PBEsol on HSE06 geometries predicts that the yttrium–copper complex (Y$_\text{Hf}$–Cu$_\text{i}$) in monoclinic hafnium oxide (charge +1, spin 1/2, about C1 symmetry, nucleus: Cu with 4 O at 1.90 to 1.92 Å and 2 Hf at 2.55 Å, part of the defect and with the most spin) (remark: transition-metal guests' couplings missed their lab check; much of the isotropic part may be the PAW potential's error; the orbital term is left out, and may be large) has an isotropic ⁶³Cu HFCC of -239 MHz.